DFT results

Task: estimate the r2SCAN ΔSCF on r2SCAN+rVV10 geometries result for an N atom (in C2H6N; bonded to 2 C, and to Ti of the surface) of the adsorbed product of the step SiMe3(NMe2) → SiMe3* + NMe2* on bare TiN(100) (coverage 0.86 per nm²) (remark: not checked against measurements; the product may have lower forms).
Answer: initial-state contribution to the N 1s core-level shift relative to N bonded to 2 C and Si in gas-phase SiMe3(NMe2), with the work function of the adsorbate-free surface added -0.41 eV